First-principles data

1. (001)-oriented wolframite-type scandium tantalate surface, 10.1 Å film: WC (remark: doubtful: it includes the strain energy of another functional's geometry) surface energy 1.4 J/m2
2. beta-Si3N4 (P63/m), (0001) surface, 4.4 Å film: PBEsol surface energy 3.0 J/m2; vs lab value: Si3N4 (phase not stated): mean surface energy = 1.8 J/m² (powder, clean, not oxidised)
3. rock-salt HfC (Fm-3m), (110) surface, 9.8 Å film: PET-OMat-S (machine-learned potential) surface energy 3.3 J/m2; vs lab value: HfC (phase not stated): mean surface energy = 1.825 J/m² (1773 K, multiphase equilibrium)
4. PbSbAsO6 (P312), (11-20) surface, 5.1 Å film: PBEsol surface energy 0.7 J/m2
5. (110)-oriented cubic gold surface (Im-3m, #229), 6.9 Å film: EAM (force field) surface energy 1.2 J/m2; vs lab value: Au (fcc, Fm-3m): mean surface energy = 1.4 J/m²
6. (11-20)-oriented hexagonal Al1 Cu1 surface (P-6m2, #187), 5.6 Å film: EAM (force field) surface energy 1.4 J/m2
7. TiSiC2 (R3m), (11-20) surface, 4.8 Å film: PET-MAD-S 1.6 (machine-learned potential) surface energy 2.2 J/m2
8. Ta4N5 (I4/m), (001) surface, 4.3 Å film: PBE surface energy 1.3 J/m2
9. (100)-oriented tetragonal Al3 As2 Sb1 surface (I-4m2, #119), 6.3 Å film: rSCAN (remark: doubtful: it includes the strain energy of another functional's geometry) surface energy 0.8 J/m2
10. (100)-oriented orthorhombic Mo1 N2 Ti2 V1 surface (Imm2, #44), 8.0 Å film: PET-OMAD-S (machine-learned potential) surface energy 2.0 J/m2
11. (0001)-oriented ilmenite-type nickel(II) titanate surface, 13.6 Å film: r2SCAN (remark: not the ground state; doubtful: it includes the strain energy of another functional's geometry) surface energy 1.9 J/m2
12. (100)-oriented orthorhombic Hf1 N1 Zr1 surface (Pmn21, #31), 8.1 Å film: PET-OMAD-S (machine-learned potential) surface energy 2.3 J/m2
13. (10-10)-oriented trigonal rubidium hexafluorostannate surface (P-3m1, #164), 10.7 Å film: PBE surface energy 0.2 J/m2
14. In3Ga2As5 (Cm), (11-20) surface, 4.2 Å film: r2SCAN surface energy 0.5 J/m2
15. (100)-oriented monoclinic zirconium diselenide surface (P21/c, #14), 6.4 Å film: MACE-MPA-0 (machine-learned potential) surface energy 0.1 J/m2
16. (010)-oriented orthorhombic As1 P1 Ta2 surface (Imm2, #44), 6.8 Å film: MACE-MPA-0 (machine-learned potential) surface energy 2.1 J/m2
17. (110)-oriented CsCl-type cesium hydride surface (Pm-3m, #221), 8.2 Å film: PET-OMat-S (machine-learned potential) surface energy 0.1 J/m2
18. NaNbO3 (R3c), (11-20) surface, 5.5 Å film: PET-OMat-S (machine-learned potential) surface energy 0.6 J/m2
19. (001)-oriented alpha-cristobalite silicon dioxide surface, 10.6 Å film: r2SCAN (remark: doubtful: it includes the strain energy of another functional's geometry) surface energy 2.2 J/m2; vs lab value: SiO2 (phase not stated): mean surface energy = 0.287 J/m² (surface free energy in vacuo)
20. Al6As3SbP2 (Cm), (010) surface, 12.1 Å film: PBE (remark: doubtful: it includes the strain energy of another functional's geometry) surface energy 0.9 J/m2
21. (001)-oriented orthorhombic C3 Hf1 Ta2 surface (Immm, #71), 9.6 Å film: PET-OMat-S (machine-learned potential) surface energy 3.4 J/m2
22. AlN (F-43m), (110) surface, 4.6 Å film: PET-MAD-S 1.6 (machine-learned potential) surface energy 2.6 J/m2
23. (0001)-oriented hexagonal tantalum digermanide surface (P6222, #180), 4.5 Å film: PBEsol surface energy 1.8 J/m2
24. (11-20)-oriented rhombohedral Ge1 Se1 Sn4 Te4 surface (R3m, #160), 4.4 Å film: LDA (remark: doubtful: it includes the strain energy of another functional's geometry) surface energy 0.3 J/m2